At the rev-vdW-DF2 level, the surface reaction TiCl₄* + SiH₃* → TiCl₃* + SiH₃Cl* on an Si/Ti-terminated (131) slab of the C54 polymorph of TiSi₂ (axes a < b < c) (remark: the saddle has no imaginary mode on a rigid slab; the barrier may be too low, as DFT didn't follow the whole path) shows a TS Ti···Cl distance (bond cleavage) of 3.33 angstrom, a Cl-Si separation at the saddle point for the nascent bond of 2.34 angstrom, a Q_ads^TS (Bader, net) of -1.03 e and a zero-point vibrational energy correction to the forward reaction barrier of -0.01 eV.
At the harmonic transition-state theory on r2SCAN+rVV10//rev-vdW-DF2 level, the reaction Rh(hfac)(CO)2* + O* → Rh(hfac)(CO)* + CO2* on Rh(111) precovered with 7.6 O per nm² (1.57 nm² cell, hfac: hexafluoroacetylacetonate) (remark: the same calculation in rev-vdW-DF2 missed its lab check on clean surfaces' barriers; the layer rearranges into a higher form than its reference, and a lower one may exist; the layer has a lower arrangement that the search missed; the search may have missed a lower arrangement of the layer; the barrier may be too low, as DFT didn't follow the whole path; DFT didn't follow the whole path; the slab's lower magnetic state isn't used; may be too fast, as any rise to the separated fragments isn't counted) shows a log10(k_f/s⁻¹) at 200 °C, per site at unit coverages of -2.4, a log10(k_f/s⁻¹) at 300 °C, per site at unit coverages of 0.3 and a log10(k_f/s⁻¹) at 400 °C, per site at unit coverages of 2.2.
According to ωB97M-V/SMD//B3LYP-D4, the first intermediate in the aqueous cleavage of the Mo-O bond of MoO2(OH)-OMoO2OH (a cluster model of MoO3) by H3PO4 (2 further explicit waters, etchant at 1 mol/L, a path on which the metal first binds the new group; at this point: with the bond whole and a new group other than water on the metal) has a Mo-O Wiberg bond order (bond to the leaving group) of 0.59, an IAO-derived charge of the molybdenum center of 1.88 e and an IAO charge on the leaving O of -0.79 e.
According to ωB97M-V/SMD//B3LYP-D4, the Sn-O bond-breaking step in wet etching of a tin-oxo resist by aqueous H₃PO₄ (cluster model Sn(OH)₃-OSn(OH)₂CH₃) (3 further explicit waters, etchant at 1 mol/L, a path on which the metal first binds the new group) (remark: this method missed its lab check; includes the metal's uptake of water; the metal may hold too few waters; forms with a further bridge, which can be much lower, were left out) has a Gibbs free energy of the reactant complex relative to the separated reactants at 25 °C of -61.4 kJ/mol, a relative Gibbs energy of TS1 (Sn-O formation, 25 °C, separated reactants taken as zero) of -34.9 kJ/mol and a Gibbs free energy of the product complex relative to the separated reactants at 25 °C of -80.8 kJ/mol.
At the rev-vdW-DF2//r2SCAN+rVV10 level, the reaction 1/2 Cl2(g) → Cl(surface) on Cl-covered Pd(111) at a coverage of 3.8 Cl atoms/nm², starting from the clean surface (0.79 nm² cell) (remark: r2SCAN+rVV10 missed its lab check; its electronic state is in doubt; r2SCAN+rVV10's magnetism here may be an artefact) shows an average ΔE of reaction over the coverage range from zero to the present coverage of -1.81 eV and a coverage-averaged reaction energy, 1.3 nm⁻² → this coverage of -1.79 eV.
At the HSE06 ΔSCF on r2SCAN geometries level, Cl replacing Se (Cl_Se) in ZnSe (charge +1, atom: Zn with 3 Se at 2.41 Å and 1 Cl at 2.63 Å, 2.6 Å from the defect) (remark: such values missed their lab check, which had only other elements) shows a Zn 2p core-level binding energy shift from the defect-free crystal of 0.74 eV.
At the harmonic transition-state theory on RPBE//rev-vdW-DF2 level, the decomposition of surface-bound HCOOH to surface-bound COOH and H on Ir(211) with 12.8 coadsorbed F atoms per nm² (1.09 nm² cell) (remark: the layer rearranges into a higher form than its reference, and a lower one may exist; any barrier to entering the layer is left out) shows a log10 of the unblocked reaction probability per gas-surface encounter at 300 °C (no blocking by the layer) of -18.2.
At the PBEsol on r2SCAN geometries level, an interstitial Rh atom in borosilicate glass with a B:Si ratio of 4:15 (mean over cells' lowest sites) (remark: not checked against measurements; the glass is a bond-switching model) shows a double donor level (+/2+) above E_v of 0.69 eV, a donor level (0/+) above E_v of 2.22 eV and an acceptor level (−/0) above E_v of 3.49 eV.
According to LAK on r2SCAN+rVV10 geometries, 2H-WSe₂:Hf (P63/mmc, [Hf] = 6.7×10²⁰ cm⁻³, 4.17% of W sites) (bulk layered crystal, periodic array of neutral dopants, at the undoped r2SCAN+rVV10 lattice, no spin-orbit coupling) (remark: not checked against measurements) has an energy of the lowest VBM-derived level in the doped crystal relative to the undoped VBM of -0.562 eV, a spectral weight w of the lowest-lying state split from the VB edge of 12 %, a shift caused by doping in the second lowest of the levels split from the top of the valence band of 0.142 eV and a Bloch spectral weight of the second level of the split VBM in order of increasing energy of 86 %.
At the rev-vdW-DF2 level, an individual sulfur adatom on the surface of monolayer 1T-SnS₂ (remark: the same calculation in r2SCAN+rVV10 missed its lab check on barriers) shows a minimum activation energy for surface diffusion by hopping of 0.629 eV.
According to HSEsol, Sc replacing Al (Sc_Al) in rhombohedral LaAlO₃ (in its lowest form at each charge) (remark: rough, as the host's stress is far from linear; not checked against measurements) has a pressure coefficient of ε(+1/0) − E_V of -4 meV/GPa and a pressure dependence of the (+1/0) level depth below E_C, d(E_C − E_T)/dP of -7 meV/GPa.
At the HSE06 level, the N_O defect in amorphous InGaZnO₄ (at an O site originally bonded to Ga at 1.88 Å, Ga at 1.96 Å, Zn at 2.08 Å, In at 2.28 Å, Fermi level at the conduction band minimum, against ½N2 and ½O2) (remark: a learned potential made the glass; not checked against measurements, and a related check on crystals missed; one site in one model; includes a lasting rearrangement of the glass) shows a defect formation energy E^f[X^q] for q = +1 of 5.17 eV.
At the r2SCAN on HSE06 geometries level, Ca replacing Al paired with Si replacing Al (Ca_Al–Si_Al) in AlN (charge +1, spin 1/2, about C1 symmetry, nucleus: Ca with 5 N at 2.17 to 2.88 Å, part of the defect, 2.22 Å from the atom with the most spin) shows a ⁴³Ca quadrupolar coupling constant C_Q of -2.95 MHz and a net spin within the atom's Voronoi cell of 0.047 electrons.
At the HSE06 ΔSCF on r2SCAN+rVV10 geometries level, a Cl atom (bonded to Ti, and to Zr of the surface; one of 2 alike) of intact adsorbed TiCl4 on hydroxylated monoclinic ZrO2(-111), with 4.5 bridging OH per nm² (coverage 0.75 per nm²) (remark: not checked against measurements; a bond of the surface opens) shows a Cl 2p3/2 core-electron binding energy shift (ΔCEBE) relative to Cl bound to Ti in an isolated TiCl₄ molecule of -2.68 eV.
According to HSE06, V_O near the SiO₂/Si(111) interface (0.6 Å into the amorphous SiO2 from interface 1, at a site bonded to 2 Si, Fermi level at the VBM of Si, against O2 molecules) (remark: one site in one model; not checked against measurements) has an E^f (q = +2) of 6.13 eV, an E^f (q = +1) of 5.88 eV and an E^f (q = 0) of 5.00 eV.
At the HSE06 ΔSCF on r2SCAN+rVV10 geometries level, an O atom (in O3Ru; bonded to Ru, and to In of the surface) of reacted RuO4 (split into O3Ru (on In and P) and O (on In and P)) on bare InP(110) (coverage 0.68 per nm²) (remark: not checked against measurements; other products may be lower; less sure, as electrons probably drifted into a level that the hole pulls down) shows an O 1s core-electron binding energy shift (ΔCEBE) relative to O bound to Ru in an isolated RuO₄ molecule of -4.54 eV.
According to r2SCAN+rVV10, the etch step (*O)3SiF + Cl2(g) → (*O)2SiClF + *OCl (Cl2 breaking the Si-O back bond) on F-covered amorphous SiO₂ (4.1 F atoms/nm²) (at a site where one Si atom starts bonded to F at 1.56, O at 1.61, O at 1.62, O at 1.63 Å, 1.45 nm² cell) (remark: this method missed its lab check on barriers; a lower path may exist; a spin crossing wasn't calculated; one patch of a glass that a learned potential made; one site of one small amorphous model; the surface is metastable, as it has a lower form) has an E(TS) − E(adsorbed state) of 3.35 eV, a transition-state energy relative to the separated reactants of 2.98 eV, an energy barrier for the back reaction of 2.70 eV and an overall energy barrier (largest energy rise from any state to any later state) of 3.35 eV.
According to PBEsol, antipolar orthorhombic (Pbca) ZrO2 with Nd on 6.25% of the cation sites and compensating vacancies on 1.56% of the O sites (clamped to the polar phase's (001) plane at 0% biaxial strain, in its own lowest orientation, one quasi-random Zr30Nd2O63 cell) (remark: not checked against measurements) has a shortest pseudocubic lattice parameter of 5.073 angstrom, a second-longest pseudocubic lattice parameter of 5.097 angstrom and a longest pseudocubic lattice constant of 5.279 angstrom.
According to HSE06 on r2SCAN geometries, an O atom (bonded to 3 In and 1 Ga at 1.96 to 2.25 Å) in amorphous InGaO_x (In/Ga = 1/1) (defect-free, quenched sample 7) (remark: such values missed their lab check; a learned potential made the glass) has an electric quadrupole coupling constant C_Q of the O-17 nucleus of -1.86 MHz.
At the r2SCAN-D4//ωB97X-D3(BJ) level, the reactant-side complex (gas-phase ligand exchange, Nb(CH₃)₂F₃ + Al(CH₃)₃ → Nb(CH₃)₃F₂ + Al(CH₃)₂F) (singlet) (remark: not checked against measurements) shows a H(298 K) − ΣH(free reactants, 298 K) of -41.2 kJ/mol.
At the binary-encounter-Bethe (BEB) theory on Hartree-Fock orbitals with an ωB97M-V threshold level, gaseous LaH(iPr)2 (name: hydridodiisopropyllanthanum) (remark: not checked against measurements) shows a peak electron-impact TICS of 23.3 Å² and a position of the maximum in the electron ionisation cross-section of 68 eV.
At the DD-PBE0 on HSE06 geometries level, Ga replacing Hf paired with Ga replacing Hf (Ga_Hf–Ga_Hf) in ordered Hf₀.₅Zr₀.₅O₂ (space group #7) (polar orthorhombic phase, Hf and Zr in alternate (001) planes, charge -1, spin 1/2, about C1 symmetry, nucleus: Zr with 7 O at 2.03 to 2.29 Å, 2.19 Å from the atom with the most spin) (remark: this charge is never the stable one; the sign means little, as η is near 1) shows a ⁹¹Zr quadrupole coupling constant C_Q of 28.5 MHz.
According to HSE06 on r2SCAN geometries, an O atom (bonded to 2 In and 1 Ga at 1.83 to 2.20 Å) in amorphous InGaO_x (In/Ga = 1/2) (defect-free, quenched sample 7) (remark: such values missed their lab check; a learned potential made the glass; the sign means little, as η is near 1) has an electric quadrupole coupling constant C_Q of the O-17 nucleus of 3.76 MHz.
According to HSE06, diffusion of interstitial C in cubic BAs (path: the lowest for long-range travel, charge 0) (remark: a change of spin could lower the barrier; not checked against measurements) has a ΔP_min, lowest principal value of the transition-state elastic dipole tensor less the orientational average of the ground-state one (P > 0 for expansion) of -7.7 eV, a middle eigenvalue of ΔP = P_saddle − ⟨P_ground state⟩, with ⟨ ⟩ the average over orientations (positive for lattice expansion) of -4.6 eV and a maximum eigenvalue of the elastic dipole difference P_saddle − ⟨P_gs⟩, with ⟨ ⟩ the average over orientations (positive = expansive) of 13.8 eV.